Simulation summary

Calculations on F_i in germanium-I (at the measured lattice, charge +1) with r2SCAN (remark: such values missed their lab check; one k-point can split like atoms by about 0.3 eV) yield an initial-state Ge 2p binding-energy shift from the perfect crystal (mean over 2 atoms 4.0 Å from the defect's centre) of 0.26 eV, an initial-state Ge 2p binding-energy shift from the perfect crystal (mean over 2 atoms 4.1 Å from the defect's centre) of 0.26 eV and an initial-state Ge 2p binding-energy shift from the perfect crystal (one atom 4.3 Å from the defect's centre) of 0.25 eV.
Calculations on interstitial H in zinc-blende SiGe in F-43m (an ordered alloy, charge +1) with r2SCAN (remark: such values missed their lab check; one k-point can split like atoms by about 0.3 eV) yield an initial-state Ge 2p binding-energy shift from the perfect crystal (one atom 1.7 Å from the defect's centre) of 0.97 eV, an initial-state Ge 2p binding-energy shift from the perfect crystal (mean over 3 atoms 3.1 Å from the defect's centre) of 0.31 eV and an initial-state Ge 2p binding-energy shift from the perfect crystal (mean over 3 atoms 4.1 Å from the defect's centre) of 0.29 eV.